Computed values

Within r2SCAN, an O atom (bonded to 1 In, 1 Ga and 2 Zn; 3.13 Å from the defect) at an O vacancy holding two H (charge 0; as two H on metals; the missing O was bonded to 1 Ga and 3 Zn; nearest metals Ga at 1.6 Å, Zn at 2.1 Å, Zn at 2.2 Å, Zn at 2.7 Å and Zn at 3.4 Å) in amorphous In-Ga-Zn-O (In:Ga:Zn = 1:3:6) (remark: such values missed their lab check; a learned potential made the glass) is found to have a C_Q(¹⁷O) of 3.67 MHz and an electric field gradient asymmetry parameter of 0.62.
An O atom (of a hydroxyl; neighbours Zn at 2.12 Å (which has 4 O), In at 2.13 Å (5 O), In at 2.25 Å (6 O); H at 1.023 Å; 1.02 Å from the defect) at interstitial H (charge +1; as a hydroxyl; nearest metals In at 2.6 Å, In at 2.7 Å, In at 2.7 Å, Zn at 2.8 Å and In at 2.9 Å) in amorphous InZnO_x (In/Zn = 2/1) was studied in HSE06 on r²SCAN geometries (remark: such values missed their lab check; a learned potential made the glass; includes a lasting rearrangement of the glass), where its C_Q(¹⁷O) equals -3.07 MHz and its electric field gradient asymmetry parameter equals 0.21.
An O atom (bonded to 1 In, 2 Ga and 1 Zn at 1.91 to 2.34 Å) in amorphous In-Ga-Zn-O (In:Ga:Zn = 2:3:1) (defect-free quenched configuration #8) was studied in LAK on r²SCAN geometries (remark: such values missed their lab check; a learned potential made the glass; the sign means little, as η is near 1), where its C_Q(¹⁷O) equals -1.85 MHz.
An O atom (bonded to 1 In, 2 Ga and 1 Zn at 1.90 to 2.39 Å) in amorphous In-Ga-Zn oxide (In:Ga:Zn = 1:4:1) (defect-free, quenched sample 8) was studied in r²SCAN with semicore states (remark: such values missed their lab check; a learned potential made the glass), where its C_Q(¹⁷O) equals -3.83 MHz.
An O atom (bonded to 4 Zn; 3.01 Å from the defect) at an O vacancy holding one H (charge -1; as H on metal; the missing O was bonded to 2 In and 2 Zn; nearest metals Zn at 1.9 Å, In at 1.9 Å, Zn at 2.4 Å, In at 2.6 Å and Zn at 3.0 Å) in amorphous InZnO_x (In/Zn = 1/2) was studied in LAK on r²SCAN geometries (remark: such values missed their lab check; a learned potential made the glass; it may ionize in a larger cell; metals trap two of the electrons, and in HSE06 such forms are almost never as stable as charge +1), where its C_Q(¹⁷O) equals -3.59 MHz.
An O atom (bonded to 4 In; to 3 In without the defect; 2.64 Å from the defect) at interstitial H (charge -1; as H on metal; nearest metals In at 2.0 Å, In at 2.1 Å, In at 2.4 Å, In at 2.8 Å and In at 3.3 Å) in amorphous In2O3 was studied in r2SCAN (remark: such values missed their lab check; a learned potential made the glass; usually not the lowest form at this charge; the sign means little, as η is near 1), where its C_Q(¹⁷O) equals -3.17 MHz and its electric field gradient asymmetry parameter equals 0.93.
Within HSE06 on r²SCAN geometries, an O atom (bonded to 2 In and 1 Zn; to 3 In and 1 Zn without the defect; 1.72 Å from the defect) at an O vacancy (charge +2; the missing O was bonded to 2 In, 1 Ga and 1 Zn; nearest metals Zn at 2.3 Å, In at 2.5 Å, In at 2.7 Å, Ga at 2.9 Å and In at 3.1 Å) in amorphous In-Ga-Zn-O (In:Ga:Zn = 3:1:1) (remark: such values missed their lab check; a learned potential made the glass; the sign means little, as η is near 1) is found to have a C_Q(¹⁷O) of 3.02 MHz.
An O atom (bonded to 1 In and 2 Ga; 3.34 Å from the defect) at interstitial H (charge +1; as a hydroxyl; nearest metals Ga at 2.4 Å, Zn at 2.6 Å, Zn at 2.7 Å, In at 2.7 Å and Ga at 3.0 Å) in amorphous In-Ga-Zn-O (In:Ga:Zn = 2:1:3) was studied in LAK on r²SCAN geometries (remark: such values missed their lab check; a learned potential made the glass), where its C_Q(¹⁷O) equals 4.55 MHz.
Within LAK on r²SCAN geometries, an O atom (bonded to 1 Ga and 3 Zn; 3.56 Å from the defect) at interstitial H (charge -1; as a hydroxyl; nearest metals Ga at 2.4 Å, Zn at 2.5 Å, Zn at 2.5 Å, Zn at 2.7 Å and Zn at 2.7 Å) in amorphous Ga-Zn oxide (Ga:Zn = 1:2) (remark: such values missed their lab check; a learned potential made the glass; metals trap two of the electrons, and in HSE06 such forms are almost never as stable as charge +1; includes a lasting rearrangement of the glass) is found to have a C_Q(¹⁷O) of 2.12 MHz.
An O atom (bonded to 4 In; 3.62 Å from the defect) at an O vacancy (charge 0; the missing O was bonded to 4 In; nearest metals In at 2.0 Å, In at 2.1 Å, In at 2.5 Å, In at 2.7 Å and Ga at 3.4 Å) in amorphous In-Ga-Zn oxide (In:Ga:Zn = 4:1:1) was studied in r2SCAN (remark: such values missed their lab check; a learned potential made the glass), where its C_Q(¹⁷O) equals 2.28 MHz and its electric field gradient asymmetry parameter equals 0.81.
Within r2SCAN, an O atom (bonded to 1 Ga and 2 Zn; to 2 Ga and 2 Zn without the defect; 3.96 Å from the defect) at interstitial H (charge +1; as a hydroxyl; nearest metals Zn at 2.4 Å, Ga at 2.5 Å, Zn at 2.6 Å, Zn at 2.6 Å and Zn at 2.8 Å) in amorphous Ga-Zn oxide (Ga:Zn = 1:5) (remark: such values missed their lab check; a learned potential made the glass; includes a lasting rearrangement of the glass) is found to have a C_Q(¹⁷O) of -2.23 MHz and an electric field gradient asymmetry parameter of 0.71.
An O atom (bonded to 2 In and 2 Zn; 2.94 Å from the defect) at an O vacancy with one H 2.5 Å away (charge -1; as H on metal; the missing O was bonded to 3 In; the metals nearest to the vacant site are In at 1.9 Å, In at 2.2 Å, In at 2.4 Å, In at 2.5 Å and Ga at 3.6 Å) in amorphous In-Ga-Zn-O (In:Ga:Zn = 5:1:6) was studied in HSE06 on r²SCAN geometries (remark: such values missed their lab check; a learned potential made the glass; it may ionize in a larger cell; metals trap two of the electrons, and in HSE06 such forms are almost never as stable as charge +1; includes a lasting rearrangement of the glass), where its C_Q(¹⁷O) equals -1.48 MHz.